Computed values

| crystal | space group | case | theory | remark | result |
|---|---|---|---|---|---|
| cubic BaWSe3 | Pm-3m, no. 221 | - | r2SCAN-L | - | volume 25.6 Å³/atom |
| hexagonal La2PtAs2 | P6_3/mmc, no. 194 | - | DFT-PBEsol | - | density of states within about 0.2 eV of the Fermi level 0.205 states/eV per atom |
| orthorhombic CaCu2O3 | Cmmm, no. 65 | - | HISS | - | density of states within about 0.2 eV of the Fermi level 0.227 states/eV per atom |
| matlockite-type GdOCl | - | - | optB86b-vdW+U+SOC | - | magnetic moment 2.32 μB/atom |
| tetragonal Sr4Zr3TiO12 | P4/mmm, no. 123 | under 2 GPa | rigid-ion Morse (force field) | - | volume 13.7 Å³/atom |
| La2CI2 | P-3m1 | - | rev-vdW-DF2 | doubtful: the gap is so narrow that the bands may be inverted | electron effective mass 0.48 m_e |
| rhombohedral Li2InBiBr6 | R-3, no. 148 | - | DFT-PBEsol | - | hole mass (harmonic mean over directions) 0.497 m_e; shear modulus (Hill average) 7.74 GPa; Young's modulus (Hill average) 19.77 GPa; Poisson's ratio (Hill average) 0.277; longitudinal speed of sound in a polycrystal 2.426 km/s |
| rhombohedral B2Al5As4Sb3 | R3m, no. 160 | - | DFT-PBEsol | - | formation energy 0.03 eV/atom |
| monoclinic Ge3Si2C | Cm, no. 8 | - | PET-OMAD-S (machine-learned potential) | - | shear modulus (Hill average) 58.87 GPa; Young's modulus (Hill average) 147.8 GPa; Poisson's ratio (Hill average) 0.255; Vickers hardness (empirical estimate) 8.889 GPa; longitudinal speed of sound in a polycrystal 6.273 km/s; transverse speed of sound in a polycrystal 3.596 km/s |
| Ag2HgGeSe2Te2 | P1 | P1 order with 67% unlike pairs | DFT-PBEsol | - | lattice constant a 6.161 Å; lattice constant b 6.143 Å; lattice constant c 7.400 Å; density 6.576 g/cm³; mean distance to the nearest neighbour 2.545 Å |
| Ga8Te5Se3 | Pm | Pm order with 36% unlike pairs | r2SCAN+D3(BJ) | - | volume 28.2 Å³/atom |
| hexagonal PtNi7 | P-6m2, no. 187 | - | EAM (force field) | - | volume 11.1 Å³/atom |